Calculated properties

DFT-PBEsol gives rhombohedral C1 Hf1 N1 Zr1 [R3m, no. 160] (-2.25% biaxial strain in the (0001) plane) a volume of 12 Å³ per atom. DFT-PBE gives cubic Hg2 O6 Sb1 Sc1 [Fm3̄m, no. 225] (remark: doubtful) a density of states within about 0.2 eV of the Fermi level of 0.220 states/eV per atom. PET-MAD-S 1.6 (machine-learned potential) predicts that monoclinic Al2 As8 Ga5 In1 [Cm, no. 8] has a shear modulus (Hill average) of 38.01 GPa and a Young's modulus (Hill average) of 95.20 GPa. rigid-ion Morse (force field) predicts that monoclinic Mg1 O2 Zn1 [C2/m, no. 12] (+1% uniaxial strain along [001]) has a volume of 9 Å³ per atom.